DFT results

| crystal | space group | case | functional | remark | charge-state +3 formation energy (E<sub>F</sub> at the VB maximum) [eV] | charge-state +2 formation energy (E<sub>F</sub> at the VB maximum) [eV] |
|---|---|---|---|---|---|---|
| orthorhombic Y<sub>2</sub>Mo<sub>3</sub>O<sub>12</sub> | Pba2 | interstitial yttrium (Y<sub>i</sub>), under the most favorable growth conditions for the defect | r2SCAN with HSE06 band edges | further charges may be stable | -7.30 | -4.96 |